First-principles data

At the HSE06+D3(BJ) level, TeOS [P2₁/m, #11] shows a highest zone-centre vibration of the computed cell of 649.9 cm⁻¹.